Mg3Zn4O7 in Imm2, neutral Zn vacancy (site 2 of 2), 28-atom cell, from the pure elements / r2SCAN+D3(BJ)-ATM (remark: doubtful: it includes the strain energy of another functional's geometry) / E$_{form}$ 6.43 eV
In$_{2}$CuCa in Cmcm, no. 63, (010) surface plane, slab thickness = 10.6 Å / vdW-DF3-opt1 / density of electronic states g(E) within roughly 0.2 eV on either side of the Fermi level 0.374 states/eV per atom
Co$_{2}$BaB$_{2}$ in I4/mmm, no. 139, (100) surface plane, slab thickness = 12.6 Å / GGA-PBEsol / theoretical band-gap energy 0.00 eV
ZnBaO$_{2}$ in Pna2$_{1}$, no. 33, (100) surface plane, slab thickness = 12.6 Å / HSE / surface energy γ 0.46 J/m2
Cs2TlRuF6 in Fm-3m, (110) surface, 13.0 Å film / PET-OMat-S (machine-learned potential) / surface energy γ 0.18 J/m2
SnHfS$_{2}$Te$_{2}$ in P3m1, no. 156, neutral sulfur vacancy defect (Vac$_\text{S}$) (next to 3 Hf), 24-site supercell, all Δμ = 0 relative to the elemental phases / LDA (remark: doubtful: it includes the strain energy of another functional's geometry) / E$_{form}$ 4.51 eV
Ni$_{3}$GeS$_{2}$Se$_{2}$ in C2, no. 5, copper-for-nickel substitution (Cu$_\text{Ni}$) (site 2 of 2), 1/12 substitution / r²SCAN / unit cell dimension a 11.77 Å / unit-cell edge length b 5.243 Å / c 5.257 Å / average distance from the dopant site to its 4 nearest neighbors 2.315 Å / relative variation of the volume per atom 0.668 %
Al$_{5}$Cu$_{2}$Co$_{2}$Ir in C2/m, no. 12, (010) surface plane, slab thickness = 6.0 Å / HSE (remark: doubtful: it includes the strain energy of another functional's geometry) / surface energy γ 1.80 J/m2
AuCsSe$_{2}$S in C2/c, no. 15 / HSE / theoretical band-gap energy 2.52 eV
WMo in Fd-3m, (111) surface, 7.3 Å film / TM / theoretical band-gap energy 0.00 eV
NiRhRu$_{4}$ in P3m1, no. 156, (11$\bar{2}$0) surface plane, slab thickness = 6.7 Å / HISS / density of electronic states g(E) within roughly 0.2 eV on either side of the Fermi level 0.747 states/eV per atom
InGa6As7 in I-4m2, neutral In-on-Ga antisite (site 3 of 3), 28-atom cell / DD-r2SCANH / theoretical maximum gap around the Fermi energy 1.155 eV / theoretical highest occupied to lowest unoccupied eigenvalue gap 1.155 eV
Pd5Au2Zn2 in C2/m, (100) surface, 11.2 Å film / vdW-DF3-opt1 / theoretical band-gap energy 0.00 eV
HfCo$_{2}$Si$_{2}$ in I4/mmm, no. 139 / r2SCAN+SOC / density of electronic states g(E) within roughly 0.4 eV on either side of the Fermi level 0.474 states/eV per atom
Ti3NiS6 in R-3, Pt substituting for Ti (site 2 of 2), 16.7% Pt / GFN1-xTB (tight binding) / density of electronic states g(E) within roughly 0.4 eV on either side of the Fermi level 1.710 states/eV per atom
Pt$_{2}$BaAs in Fddd, no. 70 / r²SCAN / density of electronic states g(E) within roughly 0.4 eV on either side of the Fermi level 0.346 states/eV per atom
PdF$_{4}$ in Cmce, no. 64, 2D sheet, 2 ML / rev-vdW-DF2 / density of electronic states g(E) within roughly 0.2 eV on either side of the Fermi level 0.562 states/eV per atom
Mo$_{3}$TaSe$_{4}$Te$_{4}$ in P1, no. 1, neutral selenium vacancy defect (Vac$_\text{Se}$) (site 2 of 4), 24-atom host supercell / HSE / density of electronic states g(E) within roughly 0.4 eV on either side of the Fermi level 0.089 states/eV per atom
AlScN$_{2}$ in P3m1, no. 156, tin-for-aluminum substitution (Sn$_\text{Al}$) (site 1 of 2), 1/8 substitution / HSE / theoretical maximum gap around the Fermi energy 3.897 eV / theoretical highest occupied to lowest unoccupied eigenvalue gap 0.000 eV
ZnCuLa$_{4}$ in P4/mmm, no. 123 / optB88-vdW / density of electronic states g(E) within roughly 0.4 eV on either side of the Fermi level 1.317 states/eV per atom
BaSI in C2/m, no. 12, (010) surface plane, slab thickness = 12.7 Å / GGA-PBEsol / E$_{vac}$ − E$_{VBM}$ 4.45 eV
Al$_{3}$GaAs$_{2}$Sb$_{2}$ in P3m1, no. 156 / GGA-PBEsol / theoretical band-gap energy 0.00 eV
AlSiP$_{3}$ in Pnma, no. 62, (001) surface plane, slab thickness = 9.1 Å / HSE / theoretical minimum direct energy gap 1.154 eV
WMnBaO$_{6}$ in P312, no. 149, (11$\bar{2}$0) surface plane, slab thickness = 5.1 Å / GGA-PBEsol / E$_{vac}$ − E$_{VBM}$ 5.94 eV